- non-crystalline InGaZnO$_4$ formed by cooling at 3 kelvin per picosecond, O atom (bonded to 2 In and 1 Ga; 3.36 Å from the defect) at an O vacancy (charge 0; the missing O was bonded to 2 Ga and 1 Zn; nearest metals Ga at 1.4 Å, Zn at 1.4 Å, Ga at 2.1 Å, Zn at 3.5 Å and Zn at 3.6 Å): LAK on r²SCAN geometries (remark: such values missed their lab check; a learned potential made the glass) quadrupole coupling C_Q of ¹⁷O 3.42 MHz